Calculated properties

hexagonal Y6NiSb2 (#189) by GGA-PBEsol => lattice parameter a 8.203 Å, unit-cell parameter c 3.988 Å
trigonal Rh7Ni2 (#162) by r²SCAN => lattice parameter a 4.601 Å, unit-cell parameter c 6.484 Å
Cs2K2ZnSb2 (R-3m) by r²SCAN => lattice parameter a 6.350 Å, unit-cell parameter c 28.60 Å
orthorhombic TaIr (#51), substitutional niobium on the tantalum site (NbTa) (site 2 of 2), 16.7% Nb by r²SCAN => lattice parameter a 13.78 Å, b 2.861 Å, unit-cell parameter c 4.827 Å, mean dopant-site bond length (CN = 12) 2.824 Å, per-atom volume change ΔV/V0 0.038 %
tetragonal RuIrCu2Al8 (#89) by r²SCAN => lattice parameter a 5.969 Å, unit-cell parameter c 5.070 Å
Ga2Al5N7 (C2/m) by HSE => lattice parameter a 9.135 Å, b 4.083 Å, unit-cell parameter c 6.464 Å, volumetric mass density 5.183 g/cc, mean nearest-neighbour distance 2.019 Å, lattice angle β of the conventional cell 98.10 degrees
tetragonal Sc4Ge2O (#139), substitutional bismuth on the germanium site (BiGe), 1 in 10 by r²SCAN => lattice parameter a 4.156 Å, unit-cell parameter c 14.90 Å, mean dopant-site bond length (CN = 9) 3.086 Å, per-atom volume change ΔV/V0 1.618 %
orthorhombic ScGa2N3 (#36) by r²SCAN => lattice parameter a 3.286 Å, b 17.33 Å, unit-cell parameter c 5.171 Å
trigonal TiSnSe4 (#164) by r2SCAN+D3(BJ) => lattice parameter a 3.698 Å, unit-cell parameter c 24.52 Å
ZrPd4Al3 (R-3m), Ta substituting for Zr, 1 in 4 by r²SCAN => lattice parameter a 4.399 Å, unit-cell parameter c 21.95 Å, mean dopant-site bond length (CN = 14) 2.898 Å, per-atom volume change ΔV/V0 -1.611 %
trigonal TaWMo3N5 (#156), substitutional hafnium on the tungsten site (HfW), 1 in 4 by r²SCAN => lattice parameter a 2.891 Å, unit-cell parameter c 14.26 Å, mean dopant-site bond length (CN = 6) 2.220 Å, per-atom volume change ΔV/V0 0.615 %
tetragonal Ni7GaAs2 (#139) by r²SCAN => lattice parameter a 3.631 Å, unit-cell parameter c 18.69 Å, volumetric mass density 8.500 g/cc, mean nearest-neighbour distance 2.366 Å, shortest interatomic distance 2.324 Å
rhombohedral ScTi3Fe8 (#160), substitutional manganese on the iron site (MnFe) (site 1 of 4), 1 in 24 by r²SCAN (remark: doubtful) => lattice parameter a 4.867 Å, unit-cell parameter c 23.96 Å, mean dopant-site bond length (CN = 6) 2.482 Å, per-atom volume change ΔV/V0 0.330 %
NbGe2 (P6422), Ti substituting for Nb, 1 in 9 by r²SCAN => lattice parameter a 4.972 Å, unit-cell parameter c 6.775 Å, mean dopant-site bond length (CN = 10) 2.787 Å, per-atom volume change ΔV/V0 -0.284 %
hexagonal Ga2AlN2P (#186), substitutional antimony on the phosphorus site (SbP), 1 in 6 by r²SCAN => lattice parameter a 3.384 Å, unit-cell parameter c 16.93 Å, mean dopant-site bond length (CN = 4) 2.474 Å, per-atom volume change ΔV/V0 2.453 %
tetragonal La2Y2Ge2O (#139) by r²SCAN => lattice parameter a 4.571 Å, unit-cell parameter c 16.35 Å, volumetric mass density 5.999 g/cc, mean nearest-neighbour distance 2.691 Å, average distance d_avg from Ge to the 9 nearest atoms 3.212 Å